According to r2SCAN with independent particles and HSE06's gap, where absorption reaches 1 per μm, SnGaCuSe₄ (space group I4̄) has a photon energy at which the absorption coefficient reaches 1 μm⁻¹ of 1.47 eV.

At the r2SCAN0 level, HfYF₇ (space group P2₁) shows a calculated energy band gap of 10.5 eV.

At the r2SCAN, from the Fermi surface level, Au2Cd3In (space group P3m1) shows a ⟨ħω_p⟩ of 7.92 eV.

According to Boltzmann equation in PBEsol, Sr2CaUO6 (space group P21/c) (temperature: 300) has a directionally averaged lattice thermal conductivity κl at room temperature from the phonon BTE with PBEsol force constants of 2.66 W/m·K, a smallest principal value of the PBEsol BTE lattice thermal conductivity tensor at room temperature of 2.47 W/m·K, a κL,max/κL,min at room temperature from the PBEsol phonon BTE of 1.18, a mean relative phonon linewidth at room temperature (BTE, PBEsol) of 3.91 % and a κC/(κP + κC) at room temperature (PBEsol phonon BTE) of 14.46 %.

According to a thermal average over PBEsol's bands (fitted to HSE06's), defect chalcopyrite CdGa2Se4 (space group I-4) has a conduction-band conductivity mass m*σ based on HSE06 band energies of 0.181 m_e.

According to r2SCAN, SrGa2 (space group P6/mmm) has a formation energy from the elements of -0.6 eV atom⁻¹.

At the PBEsol level, IrFe₃ (space group Fm3̄m) shows an average current spin polarisation with electron–phonon scattering alone of 36 %, a maximum spin polarization of the phonon-limited current over all directions of 36 %, a magnitude of the mean phonon-limited current spin polarization of 36 % and an intrinsic (phonon-limited) resistivity along the easy transport direction at room temperature of 18.13 uOhm cm.

According to r2SCAN, the (001) surface of Si2Se (space group Cmcm) has a surface energy of 0.3 J/m2.

At the linear response in r2SCAN level, KSrNb2O6 (space group P4/mmm) (spin-orbit: if heavy) shows an electron-phonon coupling parameter λel-ph of 0.25.

According to r2SCAN+U, Ni₂CoP₂O₈ (space group P2₁) has a calculated Eg (direct) of 3.68 eV.

Measurements on InS (Pnnm) find a formation enthalpy of -138.1 kJ/mol (298.15 K). At the r2SCAN level, InS (space group I4/mmm) shows a formation energy from the elements of -0.7 eV atom⁻¹.

According to r2SCAN, Ru₈Mo (space group I4/mmm) has a minimum over directions of the phonon-limited resistivity ρ at room temperature (r2SCAN, with SOC correction if any) of 24.65 uOhm cm.

At the r2SCAN level, SnZnK₂Te₄ (space group I4̄2m) shows a calculated energy band gap of 0.9 eV.

At the r2SCAN level, Ca7SnN6 (space group Ibam) shows a volume per atom of 17 A^3/atom.

At the r2SCAN+rVV10 level, the (301) surface of AgInGeS4 (space group I-4) shows a surface energy of 0.6 J/m2.

According to PBEsol, Cu₂TeSe₃ (space group Cc) (temperature: 300) has a phonon contribution to the thermal conductivity along c at room temperature (Peierls–Boltzmann equation, GGA-PBEsol) of 0.68 W/m·K.

At the r2SCAN level, IrNi₃La₄ (space group Pmm2) shows a volumetric mass density of 8.30 g/cm^3, an energy relative to competing phases of 22 meV atom⁻¹, a cohesive energy (E_coh) of 5.01 eV atom⁻¹ and a DOS at the Fermi level of 0.71 per eV per atom.

At the DD-RSH-CAM with spin-orbit coupling level, Na2W2O7 (space group P-1) shows a calculated energy band gap of 6.6 eV.

At the strained cells' stresses (r2SCAN) level, GaY₃O₆ (space group Cmc2₁) shows a longitudinal elastic stiffness given to AMSET of 241 GPa.

In experiments on Zn2GeO4 (hexagonal, R-3), the refractive index is 1.769 (at 589 nm, in the basal plane). According to HSE06, of the electrons alone, at long wavelengths, Zn₂GeO₄ (space group Pnma) has an optical birefringence of 0.013 and a n of 1.751.

At the r2SCAN level, GaZnBaF₇(101̄) (space group P2₁/c) (remark: perhaps lowered by a distortion) shows a surface energy of 0.6 J/m2.

According to PBE0, of the electrons alone, at long wavelengths, CaFe2O4-type Dy₂BaO₄ has an optical birefringence of 0.029 and a n of 1.959.

According to r2SCAN+rVV10, SnHgAs₂ (space group I4̄2d) has a formation energy from the elements of 0.0 eV atom⁻¹.

At the HSE06 level, GaHg₂AgS₄ (space group I4̄2m) shows a low-frequency dielectric constant of 14.

According to Boltzmann equation in r2SCAN, with Mg's mass set to 6.9, MgGeO₃ ilmenite (temperature: 300, mass of: Mg, mass: 6.9) has a r2SCAN Boltzmann-transport lattice thermal conductivity κ_lat at room temperature, averaged over x, y and z, with the mass of one element artificially changed of 20.87 W/m·K, a maximum directional κL at room temperature from the r2SCAN phonon Boltzmann transport equation with one element's mass modified of 22.54 W/m·K, a κ_lat along the lowest-conductivity axis (T = 300 K, BTE, r²SCAN, mass of one atomic species changed) of 17.54 W/m·K, a κL,max/κL,min at room temperature (r²SCAN, BTE, mass of one element modified) of 1.29, a r2SCAN BTE isotope-pure κph at room temperature, averaged over directions, with one element assigned a different mass of 21.46 W/m·K and a r²SCAN BTE mode-averaged phonon linewidth normalized by frequency at room temperature with mass substitution on one element of 1.09 %.

According to r2SCAN with the coupling to phonons, Sc₄GeS₃ (space group R3̄m) (spin-orbit: if heavy) has a γ (r2SCAN, with SOC correction if any) of 10.67 mJ/(mol K²).

At the r2SCAN+rVV10 level, GaInCu₂Te₄(101) (space group I4̄) shows a surface energy of 0.5 J/m2.

At the HSE06 level, CuIn2PSe2 (space group I-4m2) shows a volume per atom of 25 A^3/atom.

At the HSE06 level, alpha-LaI₃O₉ shows a calculated energy band gap of 4.6 eV.

At the Boltzmann equation in r2SCAN+rVV10 level, Sn₂ZnCdAs₄ (space group I4̄) shows an off-diagonal fraction κOD/κL at room temperature (BTE, r2SCAN) of 1.00 %, a r2SCAN+rVV10 anisotropy ratio (max/min) of the lattice thermal conductivity at room temperature of 1, a minimum over directions of the lattice thermal conductivity (LTC) at room temperature using r²SCAN with a dispersion correction of 10.16 W/m·K, an average frequency-normalised phonon broadening at room temperature from r2SCAN including dispersion interactions of 1.3 % and an average lattice thermal conductivity at room temperature from the Boltzmann transport equation with r2SCAN of 10.16 W/m·K.

At the perturbation theory (r2SCAN) level, MgCN₂ (space group R3̄m) shows an ε∞ used in AMSET of 3.2.

At the Boltzmann equation in PBEsol level, BeAg₂SiSe₄ (space group I4̄) (temperature: 300) shows a directionally averaged lattice thermal conductivity κl at room temperature from the phonon BTE with PBEsol force constants of 0.87 W/m·K, a smallest principal value of the PBEsol BTE lattice thermal conductivity tensor at room temperature of 0.72 W/m·K, a κL,max/κL,min at room temperature from the PBEsol phonon BTE of 1.31, a mean relative phonon linewidth at room temperature (BTE, PBEsol) of 4.26 % and a κC/(κP + κC) at room temperature (PBEsol phonon BTE) of 15.42 %.